Within GFN1-xTB (tight binding), face-centered cubic ruthenium is found to have a longitudinal speed of sound in a polycrystal of 5.880 km/s, a transverse speed of sound in a polycrystal of 3.536 km/s and an elastic Debye temperature of 482.4 K. In experiments on Ru (A3, P63/mmc), the Debye temperature is 580 K. In experiments on Ru (P63/mmc), the longitudinal speed of sound is 6530 m/s. In experiments on Ru (hcp, P63/mmc), the transverse speed of sound is 3740 m/s.
Within rev-vdW-DF2, trigonal GeSi3C3Sn (P3m1, trigonal) is found to have a volume of 14.2 Å³/atom.
Within rev-vdW-DF2, trigonal Hf2Zr3S7Se3 (P3m1, trigonal) (+3% biaxial strain in the (0001) plane, other dimensions held) is found to have a mean distance to the nearest neighbour of 2.607 Å, a shortest distance from Se to its first shell of neighbours of 2.701 Å and a longest distance from Se to its first shell of neighbours of 2.719 Å.
Within PBE+D3, monoclinic NaTlSb2S4 (C2/m, monoclinic) is found to have an electron effective mass of 0.21 m_e.